Simulation summary

Crystal; Space group; Theory; Remark; Result
Sc3TaN4; Cmmm; optB88-vdW; -; calculated energy band gap 0.00 eV
rhombohedral Te2Se; R3m; rev-vdW-DF2; without LO-TO splitting; highest phonon wavenumber at q = 0 (without LO–TO splitting) 194 cm-1
rhombohedral CsSbCl6; R-3; mBEEF; -; E_form -1.29 eV atom⁻¹
trigonal Li2AgAl3Te6; P31m; PET-OMAD-S (machine-learned potential); -; V/N 26.1 Å³ per atom